DFT results

Q: What does r2SCAN meta-GGA give for Ga2Te3 (#109) (cell parameters taken from In2Te3)?
A: The mean nearest-neighbour distance is 2.658 Å and the average distance from the Ga site to its 4 nearest neighbors is 2.715 Å.

Task: estimate the DFT (PBEsol) result for Mg3CdO4 (Imm2) (on the lattice of Mg3ZnO4).
Answer: mean nearest-neighbour distance 1.983 Å and average distance from the Cd site to its 5 nearest neighbors 2.154 Å

Q: What does r2SCAN meta-GGA give for AgTlGeSe4 (#82) (cell parameters taken from AgInGeSe4)?
A: The mean nearest-neighbour distance is 2.462 Å and the average distance from the Tl site to its 4 nearest neighbors is 2.695 Å.

Q: What does rVV10 give for Ga2SnPbSe2 (#8) (cell parameters taken from Ga2SnGeSe2) (remark: doubtful)?
A: The mean nearest-neighbour distance is 2.594 Å and the average distance from the Pb site to its 4 nearest neighbors is 2.814 Å.

Q: What does r2SCAN meta-GGA give for kesterite Cu2ZnSnSe4 (-3% [001] uniaxial strain, lateral dimensions fixed)?
A: The mean nearest-neighbour distance is 2.415 Å, the shortest Se nearest-neighbour distance is 2.386 Å and the longest center-to-vertex distance in the Se coordination polyhedron is 2.565 Å.

Q: What does HSE06 hybrid DFT give for WO3 (#113) (-2.25% biaxial (100) strain at constant perpendicular cell length)?
A: The mean nearest-neighbour distance is 1.803 Å, the shortest O nearest-neighbour distance is 1.753 Å and the longest center-to-vertex distance in the O coordination polyhedron is 2.090 Å.

Task: estimate the r2SCAN meta-GGA result for titanite-type CaGe2O5 (C2/c) (-3% uniaxial strain along [010], other dimensions held).
Answer: mean nearest-neighbour distance 1.823 Å, shortest Ge nearest-neighbour distance 1.739 Å and longest center-to-vertex distance in the Ge coordination polyhedron 1.939 Å

Task: estimate the DFT (PBEsol) result for TaNiCo (#194) (cell parameters taken from TaIrCo).
Answer: mean nearest-neighbour distance 2.509 Å and average distance from the Ni site to its 14 nearest neighbors 2.757 Å

Task: estimate the r2SCAN meta-GGA result for TlTeS (#1) (+2.25% biaxial (001) strain at constant perpendicular cell length).
Answer: mean nearest-neighbour distance 2.677 Å, shortest Te nearest-neighbour distance 2.383 Å and longest center-to-vertex distance in the Te coordination polyhedron 3.320 Å

Task: estimate the r2SCAN meta-GGA result for Nb4VCrC2N4 (#8) (+3% biaxial (100) strain at constant perpendicular cell length).
Answer: mean nearest-neighbour distance 2.204 Å, shortest Cr nearest-neighbour distance 2.146 Å and longest center-to-vertex distance in the Cr coordination polyhedron 2.225 Å

Q: What does HSE06 hybrid DFT give for Li3YSc2S3Te3 (#157) (+1.6% biaxial (10-10) strain at constant perpendicular cell length)?
A: The mean nearest-neighbour distance is 2.564 Å, the shortest S nearest-neighbour distance is 2.425 Å and the longest center-to-vertex distance in the S coordination polyhedron is 2.750 Å.

Q: What does r2SCAN meta-GGA give for PtN2 (#205) (+1.5% [001] uniaxial strain, lateral dimensions fixed)?
A: The mean nearest-neighbour distance is 1.640 Å, the shortest N nearest-neighbour distance is 1.418 Å and the longest center-to-vertex distance in the N coordination polyhedron is 1.418 Å.

Q: What does r²SCAN+D3(BJ) give for Bi2Sb2S3Te3 (R-3m) (+2.25% shear strain between [1-100] and [0001])?
A: The mean nearest-neighbour distance is 2.894 Å, the shortest Te nearest-neighbour distance is 2.955 Å and the longest center-to-vertex distance in the Te coordination polyhedron is 3.145 Å.

Task: estimate the r2SCAN meta-GGA result for AuFeI4 (I-4) (on the lattice of AgFeI4).
Answer: mean nearest-neighbour distance 2.603 Å and average distance from the Au site to its 4 nearest neighbors 2.787 Å

Task: estimate the r2SCAN meta-GGA result for ordered Ba0.5Sr0.5Mg2 (#44) (cell parameters taken from BaSrAl4).
Answer: mean nearest-neighbour distance 2.996 Å and average distance from the Mg site to its 4 nearest neighbors 2.828 Å

Q: What does r2SCAN meta-GGA give for Ge3Se4O2 (#1) (+2.4% biaxial (010) strain at constant perpendicular cell length)?
A: The mean nearest-neighbour distance is 2.049 Å, the shortest Ge nearest-neighbour distance is 1.775 Å and the longest center-to-vertex distance in the Ge coordination polyhedron is 1.789 Å.

Task: estimate the r2SCAN meta-GGA result for VAu3 (#123) (cell parameters taken from NbAu3).
Answer: mean nearest-neighbour distance 2.815 Å and average distance from the V site to its 12 nearest neighbors 2.826 Å

Task: estimate the HSE06+D3 result for PSeCl (#156) (cell parameters taken from AsSeCl).
Answer: mean nearest-neighbour distance 2.553 Å and average distance from the P site to its 6 nearest neighbors 2.572 Å

Q: What does HSE06 hybrid DFT give for Sr2ScNbO6 (#225) (cell parameters taken from Ba2ScNbO6)?
A: The mean nearest-neighbour distance is 2.187 Å and the average distance from the Sr site to its 12 nearest neighbors is 2.904 Å.

Q: What does r2SCAN meta-GGA give for BaMgIn2 (#225) (cell parameters taken from CaMgIn2)?
A: The mean nearest-neighbour distance is 3.200 Å and the average distance from the Ba site to its 8 nearest neighbors is 3.200 Å.

Task: estimate the r2SCAN meta-GGA result for VSe2 (#61) (cell parameters taken from HfSe2).
Answer: mean nearest-neighbour distance 2.480 Å and average distance from the V site to its 7 nearest neighbors 2.687 Å

Task: estimate the r2SCAN meta-GGA result for Lu2C3N6 (#167) (+1.6% [1-100] uniaxial strain, lateral dimensions fixed).
Answer: mean nearest-neighbour distance 1.416 Å, shortest N nearest-neighbour distance 1.222 Å and longest center-to-vertex distance in the N coordination polyhedron 1.223 Å

Task: estimate the r2SCAN meta-GGA result for K2CdF6 (#225) (cell parameters taken from Rb2CdF6).
Answer: mean nearest-neighbour distance 2.266 Å and average distance from the K site to its 12 nearest neighbors 3.035 Å

Q: What does rVV10 give for TiV2S4Se2 (#164) (cell parameters taken from TiSn2S4Se2)?
A: The mean nearest-neighbour distance is 2.507 Å and the average distance from the V site to its 6 nearest neighbors is 2.538 Å.

Task: estimate the DFT (PBEsol) result for ZnYGaSe2STe (P1) (on the lattice of ZnInGaSe2STe).
Answer: mean nearest-neighbour distance 2.406 Å and average distance from the Y site to its 4 nearest neighbors 2.719 Å

Q: What does DFT (PBEsol) give for HfSeH2 (#160) (cell parameters taken from HfSH2)?
A: The mean nearest-neighbour distance is 2.122 Å and the average distance from the Se site to its 14 nearest neighbors is 2.737 Å.

Q: What does r2SCAN meta-GGA give for AlTaO4 (Cmmm) (on the lattice of GaTaO4)?
A: The mean nearest-neighbour distance is 1.979 Å and the average distance from the Al site to its 6 nearest neighbors is 1.978 Å.

Task: estimate the HSE06 hybrid DFT result for ordered Hf0.5Ti0.5O2 (#109) (+3.6% [001] uniaxial strain, lateral dimensions fixed).
Answer: mean nearest-neighbour distance 1.991 Å, shortest O nearest-neighbour distance 1.938 Å and longest center-to-vertex distance in the O coordination polyhedron 2.132 Å

Task: estimate the r2SCAN meta-GGA result for Pt3CuAl2 (#123) (cell parameters taken from Rh3CuAl2).
Answer: mean nearest-neighbour distance 2.546 Å and first-shell ⟨d⟩ at the Pt site 2.646 Å

Task: estimate the HSE06 hybrid DFT result for CaN6 (#70) (cell parameters taken from SrN6).
Answer: mean nearest-neighbour distance 1.383 Å and average distance from the Ca site to its 8 nearest neighbors 2.710 Å

Q: What does r2SCAN meta-GGA give for CaNbP (#129) (cell parameters taken from CaZrP)?
A: The mean nearest-neighbour distance is 2.812 Å and the average distance from the Nb site to its 8 nearest neighbors is 2.803 Å.

Q: What does r2SCAN meta-GGA give for ZrTe (#62) (cell parameters taken from TiTe)?
A: The mean nearest-neighbour distance is 2.762 Å and the average distance from the Zr site to its 8 nearest neighbors is 2.917 Å.